PBEsol + harmonic transition-state theory on rescaled r2SCAN geometries and vibrations gives O interstitial migration in Ti5Si3 (P63/mcm) (in the fastest direction, along [001], under 1 bar of O2, as if the solution stayed dilute and no compound formed) (remark: not checked against measurements; beyond the dilute limit, so only a formal value) a log10 of the permeability in atoms/(m s) (100 °C) of 58.6, a log10 of the permeability in atoms/(m s) (400 °C) of 40.0 and a log10 of the permeability in atoms/(m s) (800 °C) of 31.5.